Relaxed structures from a DFT study of Si substituting for Al at the coincidence interface of Al-terminated θ-CuAl2(001) with Ta-terminated WC-type TaN(0001)

They can include metastable forms and reference structures, such as a clean host or a free molecule. Learned potentials proposed many of the starting structures, and made any amorphous part.

A slab (Al61Cu31N45SiTa60), relaxed in r2SCAN with the first 48 atoms held:
198
Lattice="6.0007 6.0007 0 -12.0015 6.0007 0 0 0 35.52" pbc="T T F"
N 1.68 2.054 13.746
N -9.531 5.256 13.701
N -1.928 5.659 13.749
N 5.671 6.046 13.747
N -4.745 6.469 13.737
N -7.523 7.259 13.728
N -5.535 9.249 13.729
N -1.137 2.862 13.8
N -3.934 3.651 13.75
N 3.668 4.057 13.757
N -6.737 4.447 13.77
N 0.883 4.844 13.791
N 2.879 6.842 13.792
N 0.071 7.654 13.776
N -2.721 8.462 13.771
Ta -2.366 4.076 15.233
Ta -5.137 4.861 15.187
Ta -7.973 5.676 15.172
Ta -0.339 6.023 15.22
Ta -10.721 6.429 15.155
Ta -3.154 6.846 15.186
Ta 1.687 8.048 15.224
Ta -8.712 8.436 15.191
Ta -3.969 9.682 15.174
Ta -6.727 10.421 15.196
Ta -1.525 1.22 15.271
Ta 0.488 3.234 15.269
Ta 2.478 5.23 15.32
Ta -5.948 7.657 15.251
Ta -1.124 8.832 15.311
Cu -6.841 4.748 17.242
Cu -3.059 8.53 17.239
Cu -9.945 7.494 17.337
Cu -5.804 11.642 17.342
Cu -2.603 2.602 17.419
Cu -0.912 4.29 17.423
Al -4.739 3.614 17.632
Al -9.335 5.018 17.601
Al -1.927 6.425 17.613
Al -4.758 6.456 17.589
Al 0.818 6.852 17.598
Al -8.035 9.699 17.561
Al -7.471 7.071 17.698
Al -5.394 9.16 17.7
Al -0.283 1.967 17.804
Al 1.44 4.119 17.8
Al 3.557 6.237 17.795
Al -1.16 8.836 18.72
Ta -1.534 1.257 6.513
Ta 0.467 3.257 6.513
Ta -2.331 4.054 6.514
Ta -5.13 4.853 6.507
Ta 2.467 5.257 6.514
Ta -7.932 5.655 6.5
Ta -0.331 6.055 6.515
Ta -10.735 6.458 6.503
Ta -3.13 6.854 6.507
Ta -5.932 7.655 6.5
Ta 1.669 8.055 6.515
Ta -8.734 8.458 6.503
Ta -1.129 8.854 6.508
Ta -3.931 9.655 6.5
Ta -6.734 10.458 6.504
N 1.665 2.059 7.98
N -1.133 2.856 7.989
N -3.932 3.654 7.987
N 3.665 4.059 7.981
N -6.732 4.454 7.979
N 0.868 4.856 7.99
N -9.534 5.257 7.973
N -1.931 5.655 7.987
N 5.665 6.059 7.98
N -4.732 6.455 7.978
N 2.867 6.856 7.99
N -7.534 7.258 7.973
N 0.069 7.655 7.988
N -2.731 8.455 7.979
N -5.534 9.258 7.973
Ta -1.528 1.251 9.416
Ta 0.472 3.252 9.415
Ta -2.326 4.05 9.414
Ta -5.126 4.849 9.405
Ta 2.473 5.251 9.417
Ta -7.927 5.65 9.395
Ta -0.326 6.05 9.416
Ta -10.729 6.452 9.398
Ta -3.126 6.85 9.405
Ta -5.927 7.65 9.397
Ta 1.674 8.05 9.416
Ta -8.729 8.452 9.401
Ta -1.125 8.849 9.409
Ta -3.927 9.65 9.396
Ta -6.729 10.452 9.401
N -9.531 5.253 10.846
N 1.668 2.058 10.859
N -1.131 2.853 10.879
N -3.93 3.651 10.87
N 3.667 4.057 10.863
N -6.73 4.449 10.861
N 0.871 4.853 10.88
N -1.928 5.653 10.87
N 5.666 6.056 10.86
N -4.731 6.454 10.858
N 2.871 6.853 10.88
N -7.53 7.255 10.851
N 0.07 7.653 10.875
N -2.726 8.454 10.861
N -5.532 9.254 10.851
Ta -1.529 1.252 12.337
Ta 0.471 3.251 12.336
Ta -2.327 4.05 12.325
Ta -5.129 4.849 12.311
Ta 2.473 5.251 12.34
Ta -7.926 5.649 12.295
Ta -0.324 6.051 12.329
Ta -10.731 6.453 12.293
Ta -3.126 6.853 12.31
Ta -5.928 7.652 12.303
Ta 1.673 8.048 12.329
Ta -8.728 8.453 12.305
Ta -1.126 8.85 12.333
Ta -3.925 9.65 12.295
Ta -6.73 10.452 12.305
Cu -3.778 1.935 19.333
Cu -9.167 8.399 19.34
Cu -6.722 10.837 19.316
Cu -6.25 5.275 19.417
Cu -0.309 5.45 19.373
Cu -3.535 7.984 19.464
Al -2.25 3.903 19.84
Al -10.605 6.281 19.889
Al -1.481 1.124 20.361
Al 0.553 3.161 20.41
Al -7.379 7.212 20.645
Al -2.647 10.319 20.603
Al -5.474 3.156 20.71
Al 3.437 4.254 20.738
Al -4.201 5.931 20.719
Al -5.444 9.161 20.651
Al 1.564 6.093 20.76
Al -1.447 7.21 20.779
Cu -3.399 2.196 21.675
Cu -9.488 8.062 21.691
Cu -6.377 11.237 21.66
Cu -0.521 5.108 21.751
Cu -6.458 5.186 21.756
Cu -3.487 8.164 21.864
Al 0.455 1.267 22.869
Al 1.543 4.144 22.919
Al -4.332 4.185 22.95
Al 3.51 6.111 22.884
Al -7.407 9.138 22.911
Al -1.448 9.123 22.927
Al -1.466 3.156 22.988
Al -8.537 6.034 22.977
Al -5.516 7.23 23.02
Al 0.424 7.172 23.03
Al -2.497 6.13 23.07
Al -4.482 10.12 23.11
Cu -3.498 2.077 24.05
Cu -6.41 5.148 24.116
Cu -9.467 8.112 24.125
Cu -6.499 11.278 24.083
Cu -0.496 5.155 24.253
Cu -3.584 8.129 24.411
Al -4.221 5.792 25.145
Cu -5.984 9.076 25.053
Al -1.445 1.301 25.246
Al -5.483 3.102 25.206
Al 0.54 3.077 25.207
Al -8.286 4.149 25.243
Al -10.369 6.057 25.158
Al 3.6 4.093 25.284
Al 1.632 5.922 25.272
Al -7.484 7.104 25.34
Cu -2.49 3.978 25.387
Al -1.501 7.239 25.41
Cu -3.658 1.922 26.445
Cu -6.244 5.148 26.61
Cu -4.173 9.664 26.615
Cu -6.27 11.302 26.576
Al -0.662 5.041 26.796
Cu -9.369 7.928 26.779
Al -5.336 7.505 26.92
Al 0.137 1.737 27.512
Al 1.866 4.093 27.489
Al 3.72 6.137 27.591
Al -3.398 5.494 27.671
Al -7.299 9.375 27.678
Al -2.138 3.073 27.871
Al -5.125 3.32 27.891
Al -10.097 5.746 27.854
Al -1.99 9.92 27.916
Al 1.142 6.567 28.074
Al -7.596 6.576 28.193
Al -1.329 7.327 28.219
Al -3.747 8.133 28.86
Si -6.162 8.088 29.445

A slab (Al62Cu31N45Ta60), relaxed in r2SCAN with the first 48 atoms held:
198
Lattice="6.0007 6.0007 0 -12.0015 6.0007 0 0 0 35.52" pbc="T T F"
N 1.68 2.054 13.746
N -9.531 5.256 13.701
N -1.928 5.659 13.749
N 5.671 6.046 13.747
N -4.745 6.469 13.737
N -7.523 7.259 13.728
N -5.535 9.249 13.729
N -1.137 2.862 13.8
N -3.934 3.651 13.75
N 3.668 4.057 13.757
N -6.737 4.447 13.77
N 0.883 4.844 13.791
N 2.879 6.842 13.792
N 0.071 7.654 13.776
N -2.721 8.462 13.771
Ta -2.366 4.076 15.233
Ta -5.137 4.861 15.187
Ta -7.973 5.676 15.172
Ta -0.339 6.023 15.22
Ta -10.721 6.429 15.155
Ta -3.154 6.846 15.186
Ta 1.687 8.048 15.224
Ta -8.712 8.436 15.191
Ta -3.969 9.682 15.174
Ta -6.727 10.421 15.196
Ta -1.525 1.22 15.271
Ta 0.488 3.234 15.269
Ta 2.478 5.23 15.32
Ta -5.948 7.657 15.251
Ta -1.124 8.832 15.311
Cu -6.841 4.748 17.242
Cu -3.059 8.53 17.239
Cu -9.945 7.494 17.337
Cu -5.804 11.642 17.342
Cu -2.603 2.602 17.419
Cu -0.912 4.29 17.423
Al -4.739 3.614 17.632
Al -9.335 5.018 17.601
Al -1.927 6.425 17.613
Al -4.758 6.456 17.589
Al 0.818 6.852 17.598
Al -8.035 9.699 17.561
Al -7.471 7.071 17.698
Al -5.394 9.16 17.7
Al -0.283 1.967 17.804
Al 1.44 4.119 17.8
Al 3.557 6.237 17.795
Al -1.16 8.836 18.72
Ta -1.534 1.257 6.513
Ta 0.467 3.257 6.513
Ta -2.331 4.054 6.514
Ta -5.13 4.853 6.507
Ta 2.467 5.257 6.514
Ta -7.932 5.655 6.5
Ta -0.331 6.055 6.515
Ta -10.735 6.458 6.503
Ta -3.13 6.854 6.507
Ta -5.932 7.655 6.5
Ta 1.669 8.055 6.515
Ta -8.735 8.458 6.503
Ta -1.129 8.854 6.508
Ta -3.931 9.655 6.5
Ta -6.734 10.458 6.504
N 1.665 2.059 7.98
N -1.133 2.856 7.989
N -3.932 3.654 7.987
N 3.665 4.059 7.981
N -6.732 4.454 7.979
N 0.867 4.856 7.99
N -9.534 5.257 7.973
N -1.931 5.655 7.987
N 5.665 6.059 7.98
N -4.732 6.455 7.978
N 2.867 6.856 7.99
N -7.534 7.258 7.973
N 0.069 7.655 7.988
N -2.731 8.455 7.979
N -5.534 9.258 7.973
Ta -1.528 1.251 9.416
Ta 0.472 3.252 9.415
Ta -2.326 4.05 9.414
Ta -5.126 4.849 9.405
Ta 2.473 5.251 9.417
Ta -7.927 5.65 9.395
Ta -0.326 6.05 9.416
Ta -10.729 6.452 9.398
Ta -3.126 6.85 9.405
Ta -5.927 7.65 9.397
Ta 1.674 8.05 9.416
Ta -8.729 8.453 9.401
Ta -1.125 8.849 9.409
Ta -3.927 9.65 9.396
Ta -6.729 10.452 9.401
N -9.531 5.253 10.846
N 1.668 2.058 10.859
N -1.131 2.853 10.879
N -3.93 3.651 10.87
N 3.667 4.057 10.863
N -6.73 4.449 10.861
N 0.871 4.853 10.88
N -1.928 5.653 10.87
N 5.666 6.056 10.86
N -4.731 6.454 10.858
N 2.871 6.853 10.88
N -7.53 7.255 10.851
N 0.07 7.653 10.875
N -2.726 8.454 10.861
N -5.532 9.254 10.851
Ta -1.529 1.252 12.337
Ta 0.471 3.251 12.336
Ta -2.327 4.05 12.325
Ta -5.129 4.849 12.311
Ta 2.473 5.251 12.34
Ta -7.926 5.649 12.294
Ta -0.324 6.051 12.329
Ta -10.731 6.454 12.293
Ta -3.126 6.853 12.31
Ta -5.928 7.652 12.303
Ta 1.673 8.048 12.329
Ta -8.728 8.453 12.305
Ta -1.126 8.85 12.333
Ta -3.925 9.65 12.295
Ta -6.73 10.452 12.306
Cu -3.778 1.937 19.329
Cu -9.153 8.395 19.336
Cu -6.715 10.827 19.312
Cu -6.257 5.269 19.424
Cu -0.315 5.455 19.371
Cu -3.535 7.98 19.468
Al -2.257 3.91 19.846
Al -10.598 6.28 19.89
Al -1.472 1.122 20.35
Al 0.56 3.162 20.401
Al -7.37 7.204 20.649
Al -2.651 10.309 20.624
Al -5.476 3.152 20.708
Al 3.446 4.253 20.735
Al -4.207 5.929 20.725
Al 1.568 6.09 20.746
Al -5.437 9.155 20.658
Al -1.45 7.217 20.789
Cu -3.392 2.194 21.663
Cu -0.516 5.114 21.745
Cu -9.478 8.059 21.68
Cu -6.365 11.24 21.652
Cu -6.458 5.176 21.773
Cu -3.487 8.153 21.884
Al 0.469 1.271 22.858
Al 1.557 4.149 22.9
Al 3.528 6.113 22.874
Al -7.383 9.14 22.906
Al -1.451 3.157 22.968
Al -4.34 4.18 22.951
Al -8.526 6.033 22.99
Al -5.508 7.212 23.038
Al 0.433 7.181 23.02
Al -1.458 9.115 22.96
Al -2.504 6.114 23.075
Al -4.471 10.113 23.116
Cu -3.48 2.085 24.029
Cu -6.412 5.134 24.145
Cu -9.447 8.123 24.107
Cu -6.481 11.285 24.077
Cu -0.47 5.159 24.238
Cu -3.609 8.109 24.472
Al -10.355 6.072 25.147
Cu -5.959 9.098 25.067
Al -1.417 1.311 25.231
Al -5.481 3.078 25.22
Al 0.563 3.088 25.188
Al -4.185 5.724 25.173
Al 3.612 4.113 25.255
Al 1.653 5.952 25.257
Al -7.456 7.122 25.342
Al -2.319 10.141 25.28
Cu -2.405 3.953 25.379
Al -1.49 7.214 25.385
Cu -3.601 1.95 26.417
Cu -6.246 5.156 26.617
Cu -6.233 11.342 26.58
Cu -9.345 7.957 26.744
Cu -4.205 9.687 26.732
Al -0.599 5.044 26.802
Al -5.218 7.468 26.888
Al 0.162 1.782 27.505
Al 1.923 4.125 27.461
Al 3.774 6.165 27.602
Al -7.214 9.343 27.579
Al -3.266 5.548 27.702
Al -2.12 3.099 27.889
Al -5.025 3.379 27.876
Al -7.964 3.985 27.947
Al -10.065 5.814 27.863
Al 1.223 6.601 28.051
Al -1.213 7.392 28.137
Al -7.57 6.64 28.191
Al -3.6 8.129 28.899
Al -6.026 8.098 29.609

A slab (Al61Cu31N45SiTa60), relaxed in r2SCAN with the first 48 atoms held:
198
Lattice="6.0007 6.0007 0 -12.0015 6.0007 0 0 0 35.52" pbc="T T F"
N 1.68 2.054 13.746
N -9.531 5.256 13.701
N -1.928 5.659 13.749
N 5.671 6.046 13.747
N -4.745 6.469 13.737
N -7.523 7.259 13.728
N -5.535 9.249 13.729
N -1.137 2.862 13.8
N -3.934 3.651 13.75
N 3.668 4.057 13.757
N -6.737 4.447 13.77
N 0.883 4.844 13.791
N 2.879 6.842 13.792
N 0.071 7.654 13.776
N -2.721 8.462 13.771
Ta -2.366 4.076 15.233
Ta -5.137 4.861 15.187
Ta -7.973 5.676 15.172
Ta -0.339 6.023 15.22
Ta -10.721 6.429 15.155
Ta -3.154 6.846 15.186
Ta 1.687 8.048 15.224
Ta -8.712 8.436 15.191
Ta -3.969 9.682 15.174
Ta -6.727 10.421 15.196
Ta -1.525 1.22 15.271
Ta 0.488 3.234 15.269
Ta 2.478 5.23 15.32
Ta -5.948 7.657 15.251
Ta -1.124 8.832 15.311
Cu -6.841 4.748 17.242
Cu -3.059 8.53 17.239
Cu -9.945 7.494 17.337
Cu -5.804 11.642 17.342
Cu -2.603 2.602 17.419
Cu -0.912 4.29 17.423
Al -4.739 3.614 17.632
Al -9.335 5.018 17.601
Al -1.927 6.425 17.613
Al -4.758 6.456 17.589
Al 0.818 6.852 17.598
Al -8.035 9.699 17.561
Al -7.471 7.071 17.698
Al -5.394 9.16 17.7
Al -0.283 1.967 17.804
Al 1.44 4.119 17.8
Al 3.557 6.237 17.795
Al -1.16 8.836 18.72
Si 5.61 6.118 4.549
Ta -1.564 1.287 6.498
Ta 0.473 3.244 6.498
Ta -2.341 4.07 6.519
Ta -5.132 4.855 6.51
Ta 2.48 5.251 6.5
Ta -7.919 5.654 6.511
Ta -0.319 6.043 6.514
Ta -10.711 6.457 6.482
Ta -3.13 6.863 6.503
Ta -5.931 7.642 6.511
Ta 1.655 8.065 6.52
Ta -8.717 8.441 6.516
Ta -1.139 8.854 6.505
Ta -3.939 9.663 6.494
Ta -6.734 10.435 6.482
N 1.669 2.065 7.986
N -1.135 2.87 7.995
N -3.935 3.658 7.991
N 3.659 4.055 7.987
N -6.731 4.452 7.983
N 0.873 4.852 7.972
N -9.524 5.249 7.981
N -1.931 5.658 7.987
N 5.664 6.06 7.955
N -4.73 6.454 7.983
N 2.854 6.858 7.997
N -7.53 7.254 7.985
N 0.066 7.655 7.988
N -2.734 8.458 7.974
N -5.527 9.248 7.982
Ta -1.531 1.253 9.409
Ta 0.472 3.253 9.411
Ta -2.326 4.051 9.417
Ta -5.126 4.848 9.409
Ta 2.471 5.252 9.413
Ta -7.926 5.648 9.403
Ta -0.326 6.05 9.414
Ta -10.731 6.453 9.391
Ta -3.124 6.85 9.406
Ta -5.925 7.65 9.404
Ta 1.673 8.049 9.419
Ta -8.729 8.453 9.407
Ta -1.125 8.848 9.41
Ta -3.926 9.65 9.396
Ta -6.729 10.454 9.394
N -9.532 5.253 10.848
N 1.666 2.058 10.859
N -1.131 2.853 10.877
N -3.93 3.651 10.873
N 3.667 4.059 10.863
N -6.73 4.448 10.864
N 0.871 4.853 10.879
N -1.928 5.654 10.871
N 5.665 6.057 10.855
N -4.729 6.453 10.861
N 2.87 6.853 10.879
N -7.53 7.254 10.857
N 0.07 7.653 10.876
N -2.726 8.454 10.863
N -5.532 9.255 10.852
Ta -1.529 1.252 12.335
Ta 0.471 3.251 12.335
Ta -2.327 4.05 12.325
Ta -5.129 4.849 12.312
Ta 2.473 5.251 12.338
Ta -7.926 5.649 12.297
Ta -0.324 6.051 12.329
Ta -10.731 6.454 12.291
Ta -3.125 6.853 12.311
Ta -5.928 7.652 12.305
Ta 1.673 8.048 12.33
Ta -8.729 8.454 12.305
Ta -1.126 8.85 12.334
Ta -3.925 9.65 12.296
Ta -6.73 10.453 12.303
Cu -3.778 1.967 19.346
Cu -9.139 8.402 19.313
Cu -6.73 10.836 19.302
Cu -6.319 5.252 19.448
Cu -0.328 5.449 19.379
Cu -3.534 7.997 19.463
Al -2.278 3.939 19.866
Al -10.615 6.297 19.878
Al -1.497 1.15 20.362
Al 0.532 3.182 20.4
Al -7.382 7.203 20.649
Al -5.446 9.158 20.634
Al -2.671 10.321 20.617
Al -5.53 3.122 20.727
Al 3.378 4.309 20.682
Al -4.256 5.974 20.684
Al 1.523 6.136 20.763
Al -1.47 7.202 20.783
Cu -9.512 8.089 21.624
Cu -6.423 11.23 21.625
Cu -3.436 2.209 21.708
Cu -0.547 5.128 21.771
Cu -6.514 5.171 21.821
Cu -3.502 8.164 21.868
Al 0.441 1.265 22.751
Al -4.386 4.247 22.826
Al -7.429 9.152 22.805
Al 1.54 4.19 22.909
Al -8.586 6.07 22.947
Al 3.485 6.17 22.889
Al -1.441 3.15 22.978
Al -5.55 7.229 22.997
Al 0.443 7.173 23.047
Al -1.486 9.101 22.988
Al -2.536 6.121 23.058
Al -4.503 10.157 23.078
Cu -9.469 8.17 24.035
Cu -6.518 11.284 24.043
Cu -3.503 2.249 24.086
Cu -6.39 5.097 24.202
Cu -0.454 5.145 24.284
Cu -3.552 8.155 24.37
Cu -5.994 8.968 24.894
Al -10.527 6.232 25.096
Al 0.563 3.007 25.209
Al 3.628 4.11 25.186
Al -8.56 4.295 25.273
Al 1.679 5.996 25.316
Al -7.625 7.041 25.316
Al -1.581 1.113 25.42
Al -4.215 4.472 25.462
Al -0.184 8.577 25.473
Cu -1.906 3.655 25.65
Al -2.135 6.524 25.676
Al -4.986 6.982 26.125
Cu -3.774 2.161 26.392
Cu -6.305 11.133 26.541
Cu -6.422 5.019 26.587
Cu -9.477 7.95 26.725
Cu -4.342 9.277 26.779
Al -0.236 4.855 27.04
Al -6.947 8.92 27.337
Al 0.162 1.545 27.516
Al 2.454 4.277 27.52
Al -10.103 5.55 27.664
Al -2.822 5.064 27.896
Al -2.049 9.742 27.891
Al -0.951 7.23 28.044
Al -5.128 3.294 28.111
Al -7.746 6.565 28.135
Al -2.102 2.576 28.161
Al 1.648 6.634 28.172
Al -3.563 7.585 28.416
Al -5.391 5.772 28.892

A slab (Al61Cu31N45SiTa60), relaxed in r2SCAN with the first 48 atoms held:
198
Lattice="6.0007 6.0007 0 -12.0015 6.0007 0 0 0 35.52" pbc="T T F"
N 1.68 2.054 13.746
N -9.531 5.256 13.701
N -1.928 5.659 13.749
N 5.671 6.046 13.747
N -4.745 6.469 13.737
N -7.523 7.259 13.728
N -5.535 9.249 13.729
N -1.137 2.862 13.8
N -3.934 3.651 13.75
N 3.668 4.057 13.757
N -6.737 4.447 13.77
N 0.883 4.844 13.791
N 2.879 6.842 13.792
N 0.071 7.654 13.776
N -2.721 8.462 13.771
Ta -2.366 4.076 15.233
Ta -5.137 4.861 15.187
Ta -7.973 5.676 15.172
Ta -0.339 6.023 15.22
Ta -10.721 6.429 15.155
Ta -3.154 6.846 15.186
Ta 1.687 8.048 15.224
Ta -8.712 8.436 15.191
Ta -3.969 9.682 15.174
Ta -6.727 10.421 15.196
Ta -1.525 1.22 15.271
Ta 0.488 3.234 15.269
Ta 2.478 5.23 15.32
Ta -5.948 7.657 15.251
Ta -1.124 8.832 15.311
Cu -6.841 4.748 17.242
Cu -3.059 8.53 17.239
Cu -9.945 7.494 17.337
Cu -5.804 11.642 17.342
Cu -2.603 2.602 17.419
Cu -0.912 4.29 17.423
Al -4.739 3.614 17.632
Al -9.335 5.018 17.601
Al -1.927 6.425 17.613
Al -4.758 6.456 17.589
Al 0.818 6.852 17.598
Al -8.035 9.699 17.561
Al -7.471 7.071 17.698
Al -5.394 9.16 17.7
Al -0.283 1.967 17.804
Al 1.44 4.119 17.8
Al 3.557 6.237 17.795
Al -1.16 8.836 18.72
Ta -1.534 1.257 6.513
Ta 0.467 3.257 6.513
Ta -2.331 4.054 6.514
Ta -5.13 4.853 6.507
Ta 2.467 5.257 6.514
Ta -7.932 5.655 6.5
Ta -0.331 6.055 6.515
Ta -10.735 6.458 6.503
Ta -3.13 6.854 6.507
Ta -5.932 7.655 6.5
Ta 1.67 8.055 6.515
Ta -8.734 8.458 6.504
Ta -1.129 8.854 6.508
Ta -3.931 9.655 6.5
Ta -6.734 10.458 6.504
N 1.665 2.059 7.98
N -1.133 2.856 7.989
N -3.932 3.654 7.987
N 3.666 4.059 7.981
N -6.732 4.454 7.979
N 0.868 4.857 7.99
N -9.534 5.257 7.973
N -1.931 5.655 7.987
N 5.665 6.059 7.98
N -4.732 6.455 7.978
N 2.868 6.856 7.99
N -7.534 7.257 7.973
N 0.069 7.655 7.988
N -2.731 8.455 7.979
N -5.534 9.258 7.973
Ta -1.528 1.251 9.416
Ta 0.472 3.252 9.415
Ta -2.326 4.05 9.414
Ta -5.126 4.849 9.405
Ta 2.473 5.251 9.417
Ta -7.927 5.65 9.396
Ta -0.326 6.05 9.416
Ta -10.729 6.452 9.399
Ta -3.125 6.85 9.405
Ta -5.927 7.651 9.397
Ta 1.674 8.05 9.416
Ta -8.729 8.452 9.401
Ta -1.125 8.849 9.409
Ta -3.926 9.65 9.396
Ta -6.729 10.452 9.401
N -9.531 5.253 10.846
N 1.668 2.058 10.859
N -1.13 2.853 10.879
N -3.93 3.651 10.87
N 3.667 4.057 10.863
N -6.73 4.449 10.861
N 0.871 4.853 10.88
N -1.928 5.653 10.87
N 5.666 6.056 10.86
N -4.731 6.454 10.858
N 2.871 6.853 10.88
N -7.53 7.255 10.851
N 0.071 7.653 10.875
N -2.726 8.454 10.861
N -5.531 9.254 10.851
Ta -1.529 1.252 12.337
Ta 0.471 3.251 12.336
Ta -2.327 4.05 12.325
Ta -5.129 4.849 12.31
Ta 2.473 5.251 12.34
Ta -7.926 5.649 12.295
Ta -0.324 6.051 12.329
Ta -10.73 6.453 12.293
Ta -3.126 6.853 12.31
Ta -5.928 7.652 12.303
Ta 1.673 8.048 12.329
Ta -8.728 8.453 12.305
Ta -1.126 8.851 12.333
Ta -3.925 9.65 12.295
Ta -6.73 10.452 12.306
Cu -9.138 8.401 19.318
Cu -6.727 10.838 19.304
Cu -3.773 1.971 19.351
Cu -0.323 5.454 19.367
Cu -6.339 5.253 19.451
Cu -3.553 8.003 19.461
Al -2.287 3.95 19.86
Al -10.626 6.306 19.885
Al -1.506 1.15 20.372
Al 0.533 3.18 20.396
Al -5.471 9.151 20.645
Al -2.695 10.335 20.629
Al -5.53 3.132 20.719
Al 3.399 4.297 20.696
Al -4.265 5.955 20.672
Al 1.535 6.126 20.747
Al -7.388 7.198 20.662
Al -1.467 7.214 20.775
Cu -9.499 8.092 21.636
Cu -6.415 11.234 21.634
Cu -3.466 2.201 21.727
Cu -0.546 5.128 21.741
Cu -6.522 5.165 21.821
Cu -3.519 8.158 21.856
Al 0.448 1.274 22.757
Al -1.46 3.148 22.929
Al -4.425 4.236 22.859
Al 1.541 4.191 22.881
Al 3.478 6.16 22.888
Al -7.414 9.161 22.867
Al -8.566 6.074 22.98
Al -2.558 6.093 22.984
Al -5.554 7.209 23.028
Al 0.42 7.192 23.03
Al -1.528 9.109 22.998
Al -4.491 10.168 23.072
Cu -9.451 8.187 24.048
Cu -3.542 2.241 24.117
Cu -6.513 11.269 24.057
Cu -6.437 5.053 24.207
Cu -0.473 5.162 24.233
Cu -3.57 8.155 24.338
Cu -5.896 9.033 24.985
Al -10.502 6.248 25.095
Al -1.465 1.214 25.233
Al 0.573 3.092 25.154
Al 3.587 4.168 25.255
Al 1.618 6.047 25.34
Al -7.505 7.104 25.306
Al -2.592 10.271 25.338
Cu -1.925 3.647 25.547
Al -4.216 4.564 25.498
Al -2.088 6.591 25.527
Al -0.139 8.645 25.465
Al -4.829 7.121 26.323
Cu -3.72 2.166 26.482
Cu -6.415 5.15 26.59
Cu -6.287 11.281 26.593
Cu -9.392 8.016 26.686
Al -0.468 4.954 27.036
Cu -4.403 9.443 27.028
Al -6.992 9.094 27.371
Al 0.165 1.816 27.485
Al 2.015 4.192 27.499
Al -10.105 5.763 27.709
Al 3.78 6.247 27.672
Al -3.016 5.439 27.864
Al -1.219 7.478 27.932
Al -2.102 9.985 28.038
Al -5.175 3.467 28.103
Al -7.714 6.72 28.133
Al 1.248 6.705 28.126
Al -2.113 2.991 28.154
Si -3.648 7.84 28.669
Al -5.423 5.964 29.002
